First-principles data

Li₃O₄V [Pmn2₁, #31] was studied in PBEsol's bands and phonons, by Fröhlich's formula, where its Fröhlich coupling α of the more strongly coupled carrier equals 7.0.